Computed values

α-beryllium bromide, +3% [001] uniaxial strain, lateral dimensions fixed by PET-MAD-S 1.6+D3(BJ) (machine-learned potential) -> E_strained − E_unstrained 3.826 meV/atom, uniaxial stress σ (positive in tension) 1.567 GPa
wurtzite AlAs (P63mc), -3.6% uniaxial strain along [11-20] by r²SCAN+D4 -> E_strained − E_unstrained 11.73 meV/atom, uniaxial stress σ (positive in tension) -4.674 GPa
trigonal Ge4SiSn3 (P3m1), -1.2% (11-20) biaxial strain by PET-OMAD-S+D3(BJ) (machine-learned potential) -> E_strained − E_unstrained 2.426 meV/atom, average in-plane stress (tensile positive) -1.265 GPa
monoclinic GeNi4Si3 (Pm), -2.4% (010) biaxial strain by MACE-MPA-0 (machine-learned potential) -> E_strained − E_unstrained 5.278 meV/atom, average in-plane stress (tensile positive) -2.811 GPa
TaNi2 (I4/mmm), +2.25% biaxial strain in the (100) plane by MACE-MPA-0 (machine-learned potential) -> E_strained − E_unstrained 9.980 meV/atom, average in-plane stress (tensile positive) 5.113 GPa
β-silicon nitride (P6_3/m), +1.6% (11-20) biaxial strain by PET-OMAD-S (machine-learned potential) -> E_strained − E_unstrained 7.304 meV/atom, average in-plane stress (tensile positive) 6.867 GPa
orthorhombic CdHg2S5Zn2 (Imm2), ε_biax = +1.5% in the (010) plane, all other strains zero by Stillinger-Weber (force field) -> E_strained − E_unstrained 5.133 meV/atom, average in-plane stress (tensile positive) 2.362 GPa
HfZrSn2S8 (C2/m), +0.5% uniaxial strain along [010] by DFT (PBE) -> E_strained − E_unstrained 0.099 meV/atom, uniaxial stress σ (positive in tension) 0.301 GPa
TiO2-II (Pbcn), -1% uniaxial strain along [001] by SevenNet-l3i5+D3(BJ) (machine-learned potential) -> E_strained − E_unstrained 0.725 meV/atom, uniaxial stress σ (positive in tension) -2.239 GPa
orthorhombic PZO (Amm2), ε_[100] = -0.8%, uniaxial by PET-OMAD-S+D3(BJ) (machine-learned potential) -> E_strained − E_unstrained 0.576 meV/atom, uniaxial stress σ (positive in tension) -1.641 GPa
rhombohedral Na2NbO6Ta (R3), +1.5% (0001) biaxial strain by DFT (PBE) -> E_strained − E_unstrained 3.903 meV/atom, average in-plane stress (tensile positive) 3.268 GPa
monoclinic Pb6SSe3Te2 (Pm), ε_[001] = +3%, uniaxial by PET-OMat-S (machine-learned potential) -> E_strained − E_unstrained 2.036 meV/atom, uniaxial stress σ (positive in tension) 0.672 GPa
Br6SnZn, two-dimensional (2D) nanosheet, in-plane strain: +1%, biaxial by RPBE+D3 -> E_strained − E_unstrained 0.811 meV/atom, average in-plane stress (tensile positive) 0.314 N/m
MoS4W, two-dimensional (2D) nanosheet, in-plane strain: +4%, biaxial by r2SCAN meta-GGA -> E_strained − E_unstrained 48.43 meV/atom, average in-plane stress (tensile positive) 6.296 N/m
Pt3Te2, two-dimensional (2D) nanosheet, in-plane strain: -1%, biaxial by DFT (PBE) -> E_strained − E_unstrained 3.283 meV/atom, average in-plane stress (tensile positive) -2.151 N/m
A15 GaMo3, +2.25% (001) biaxial strain by MACE-MPA-0 (machine-learned potential) -> E_strained − E_unstrained 21.65 meV/atom, average in-plane stress (tensile positive) 9.557 GPa
tetragonal BaHf2O6Sr (P4/mmm), sheared by +3% between the [110] and [001] axes by r2SCAN meta-GGA -> E_strained − E_unstrained 3.738 meV/atom, shear stress τ 2.828 GPa
orthorhombic F4MnNi (Cmmm), -1% (001) biaxial strain by PET-OMat-S (machine-learned potential) -> E_strained − E_unstrained 1.136 meV/atom, average in-plane stress (tensile positive) -1.462 GPa
Cd2Hg2STe3 (Pm), +2.4% biaxial strain in the (100) plane by PBE+D3(BJ) -> E_strained − E_unstrained 3.589 meV/atom, average in-plane stress (tensile positive) 0.711 GPa
tetragonal HfO9Sr3Ti2 (P4/mmm), +0.75% (001) biaxial strain by PET-OMat-S (machine-learned potential) -> E_strained − E_unstrained 1.617 meV/atom, average in-plane stress (tensile positive) 2.596 GPa
Ag2In2GeS6 (Cc), +1.12% shear strain between [010] and [001] by PET-OMat-S (machine-learned potential) -> E_strained − E_unstrained 0.181 meV/atom, shear stress τ 0.206 GPa
orthorhombic titanium monosilicide (Cmmm), +1.5% (001) biaxial strain by DFT (PBE) (remark: doubtful) -> E_strained − E_unstrained 3.441 meV/atom
HfZrO4 (Pc), -3% biaxial strain in the (001) plane by DFT (PBE) -> E_strained − E_unstrained 26.93 meV/atom, average in-plane stress (tensile positive) -12.09 GPa
orthorhombic AgCu3In2 (Amm2), ε_biax = +2.4% in the (001) plane, all other strains zero by MACE-MPA-0 (machine-learned potential) -> E_strained − E_unstrained 9.603 meV/atom, average in-plane stress (tensile positive) 3.626 GPa
m-hafnia, -2% (001) biaxial strain by PET-OMat-S (machine-learned potential) -> E_strained − E_unstrained 11.93 meV/atom, average in-plane stress (tensile positive) -8.317 GPa
cubic Ca3F8Sr (Pm-3m), ε_[111] = +3%, uniaxial by DFT (PBEsol) -> E_strained − E_unstrained 2.777 meV/atom, uniaxial stress σ (positive in tension) 2.310 GPa
Ta2NbVO10 (Pm), +3% uniaxial strain along [100], other dimensions held by DFT (PBE) -> E_strained − E_unstrained 6.114 meV/atom, uniaxial stress σ (positive in tension) 4.572 GPa
orthorhombic In4SSeTe2 (Fmm2), -1% (010) biaxial strain by DFT-LDA -> E_strained − E_unstrained 1.216 meV/atom, average in-plane stress (tensile positive) -0.694 GPa
tetragonal niobium nitride (I4_1md), +2% (100) biaxial strain by DFT (PBE) -> E_strained − E_unstrained 18.71 meV/atom, average in-plane stress (tensile positive) 13.46 GPa
monoclinic Hf3N4Ti (P2_1/m), ε_biax = +2.4% in the (100) plane, all other strains zero by PET-OMat-S (machine-learned potential) -> E_strained − E_unstrained 22.64 meV/atom, average in-plane stress (tensile positive) 12.67 GPa
monoclinic N8Si5Zr (Pm), +1.5% (010) biaxial strain by GFN1-xTB (tight binding) -> E_strained − E_unstrained 5.156 meV/atom, average in-plane stress (tensile positive) 4.558 GPa
α-quartz SiO2 (P3221), +2.4% biaxial strain in the (0001) plane by r²SCAN+D4 -> E_strained − E_unstrained 3.079 meV/atom, average in-plane stress (tensile positive) 1.986 GPa